Task: estimate the PBEsol result for Co<sub>2</sub>NiRuSi<sub>8</sub> [#65].
Answer: heat of formation -0.5 eV atom⁻¹

Task: estimate the r2SCAN result for HfO<sub>4</sub>Zr [#115].
Answer: heat of formation -3.8 eV atom⁻¹